Calculated properties

the gas-phase ion-pair formation e⁻ + Si(SiH3)Cl → SiCl⁺ + SiH3⁻ + e⁻ by B2GP-PLYP-D3(BJ)//ωB97X-D3(BJ) (remark: not checked against measurements) -> thermodynamic energy threshold E_thr at 0 K 8.41 eV
gas-phase dissociative electron attachment e⁻ + Ta(NEt)H3 → TaH3 + NEt⁻ by PBE0-D3(BJ)//ωB97X-D3(BJ) (remark: not checked against measurements) -> thermodynamic energy threshold E_thr at 0 K 6.21 eV